Computed values

InLa2O2 (Cmcm), no spin | r2SCAN meta-GGA | E_form -2.62 eV per atom